Calculated properties

We ran r2SCAN on HfO2: polar orthorhombic HfO2 with 1 N, 1 Zr and 1 H added, and 1 Hf and 1 O removed, structure 0af1cb and found that its energy relative to the starting structure is 0.01 eV.